With hybrid DFT (HSE06), we obtain for Ti on Al's site in amorphous LaAlO3 (mean over sites) (remark: this method missed its lab check; a learned potential made the glass; only 1 of 6 sites gave a value) a vertical level above valence band (charge 0 to -1) of 5.63 eV and a vertical level below conduction band (charge 0 to -1) of -0.31 eV.
Calculations on amorphous Si$_{0.5}$Mg$_{0.27}$Y$_{0.23}$O$_{1.61}$ with r²SCAN+rVV10 (remark: a learned potential made the glass) yield a Cahill-Pohl minimum thermal conductivity at 300 K of 1.1 W/(m K), a Cahill-Pohl minimum thermal conductivity at high temperature of 1.4 W/(m K), a longitudinal speed of sound of 6.31 km/s and a transverse speed of sound of 3.39 km/s.